[r²SCAN+D3(BJ)] BaCaO20 (space group I4/mmm, #139) (remark: doubtful: the cell and its end members may not have kept one structure): ΔE_mix vs. P4/mmm BaO10 and P4/mmm CaO10 = -6.758 meV per atom